DFT results

According to rev-vdW-DF2, Rh substituting for one W atom at a depth of 5.1 Å in Si-terminated tetragonal WSi$_2$(112) has a signed vertical distance of Rh above the clean slab's top atoms of -5.10 angstrom, an off-site displacement of Rh of 0.01 angstrom, a d$_{min}$(Rh–Si) of 2.63 angstrom, a d$_{min}$(Rh–W) of 3.17 angstrom, a Bader charge on Rh of -0.69 e and a largest atomic displacement in the host lattice of 0.12 angstrom.